{"formula": "amorphous Si0.4C0.35H0.25 (density 2.085 g/cm³)", "xc": "r2SCAN meta-GGA", "remark": "a learned potential made the glass", "static relative permittivity": 8.00}
{"formula": "amorphous Si64B24Al7Na5 oxide", "xc": "r2SCAN meta-GGA", "remark": "a learned potential made the glass", "static relative permittivity": 3.93}